The (11-20) surface plane of CsRbPtC2 in P3m1 (5.5 Å slab) was studied in rev-vdW-DF2, where its ionization potential equals 1.42 eV.

CuSnBiSe3 in P2_1/m was studied in HSE06, where its computed widest gap near the Fermi level equals 1.061 eV and its computed gap between filled and empty levels equals 1.061 eV.

K2Sc2Bi2Se in I4/mmm was studied in HISS, where its density of states within about 0.4 eV of the Fermi level equals 0.149 states/eV per atom.

Pb4SnSSe4 in C2/m was studied in MS-PBEl, where its computed band gap equals 0.24 eV.

Within N12-SX, a P dopant on an O site (site 2 of 3) in Ba2Sc2O5 in Pbam (on 1 of 20 sublattice sites) is found to have a computed widest gap near the Fermi level of 1.943 eV, a computed gap between filled and empty levels of 1.943 eV, a net spin moment of the cell of 1 μB and a largest spin moment on one atom of 0.359 μB.

HfNiSi in F-43m was studied in GW (G₀W₀@PBEsol), where its computed band gap equals 1.21 eV.

Within LDA, a Zn dopant on an Au site (next to 9 Au and 3 Cu) in Au5Cu in P-62m (on 1 of 30 sublattice sites) (remark: doubtful: the average over energy may be far from the value at the Fermi level itself, and can even change the other way) is found to have a density of states within about 0.4 eV of the Fermi level of 0.270 states/eV per atom.

Ti3NbAl6Pt6 in Pmm2 was studied in PBEsol, where its density of states within about 0.4 eV of the Fermi level equals 0.638 states/eV per atom, its shear modulus (Hill average) equals 78.66 GPa, its Young's modulus (Hill average) equals 204.8 GPa, its highest zone-centre vibration of the computed cell equals 342.1 cm⁻¹, its energy of mixing from Nb2Al3Pt3 and Ti2Al3Pt3 in the Pmmn structure equals -11.99 meV/atom and its Poisson's ratio (Hill average) equals 0.302.

The (110) surface plane of MgHfIr2 in P4/mmm (6.8 Å slab) was studied in PBEsol (remark: doubtful), where its work function equals 4.59 eV.

An Au dopant on a Ge site in α-PbO2-type GeO2 (on 1 of 16 sublattice sites) was studied in TM (remark: doubtful: it includes the strain energy of another functional's geometry), where its substitution energy equals 6.95 eV.

WIr3Co2 in C2/m was studied in PBEsol+DMFT, where its largest lasting moment of a d shell in the paramagnet equals 0.515 μB, its largest instantaneous moment of a d shell equals 1.565 μB and its mass enhancement of the quasiparticles equals 1.510.

Within PBEsol, Mg2Hf2Pt4SbAs3 in C2 is found to have a formation energy of -0.81 eV per atom.

Within LDA, the (100) surface plane of In2GaP2As in I-4m2 (8.2 Å slab) is found to have an ionization potential of 5.13 eV.

Within PBEsol, a (110) film of Ba2Zn (about 12 Å thick, with Sr for the outermost Ba) is found to have a mean distance to the nearest neighbour of 3.253 Å, a height between the outermost atoms of 8.347 Å and a distance from a replaced site to the nearest atom of the rest of the film of 3.238 Å.

The (110) surface plane of RuSn4 in Ccce (11.0 Å slab) was studied in optB86b-vdW, where its density of states within about 0.2 eV of the Fermi level equals 0.569 states/eV per atom.

The (100) surface of IrPtNi2Al4 in I4mm (4.1 Å film) was studied in HSE06, where its work function equals 4.91 eV.